crystal & space group & functional & result \\
\hline
CaNi2Pd & R-3m & DFT-r2SCAN & worst-axis resistivity scaling figure of merit ρ0 × λ 21.9 ×10⁻¹⁶ Ω m²; transport spin polarization Pt 26 % \\
La2IrAgAl & P21/m & DFT-r2SCAN & worst-axis resistivity scaling figure of merit ρ0 × λ 28.4 ×10⁻¹⁶ Ω m² \\